First-principles data

According to DFT-LDA, B2 NiAl (space group No. 221) has a DOS within ~0.4 eV of EF of 0.400 states/eV per atom.
According to AM05, a neutral missing N atom in WTiN₂ (space group No. 164) (supercell of 36 atoms) has a DOS within ~0.4 eV of EF of 0.357 states/eV per atom.